- Si substituting for Co at the coincidence interface of B20 CoSi(001) with TiN(001), substituting on the most compressed Co site, one antisite atom per 0.77 nm², matched at 4:9 surface cells, rotated by 0°, TiN strained by -2.4% and -2.4%: r²SCAN (remark: not checked against measurements; an idealized interface, with no sites tried inside the TiN; r2SCAN probably overstates its magnetism; the host has moments that may be an artifact; the interface was relaxed in a higher electronic state) segregation energy from a substitutional site in bulk CoSi (negative if bound) -0.19 eV